First-principles data

PBEsol run on tetragonal Pt2LaSi2 (P4/nmm) finished: net magnetization = 0.00 μ_B/atom
r2SCAN run on NiCu2Zn (P4/mmm) finished: net magnetization = 0.00 μ_B/atom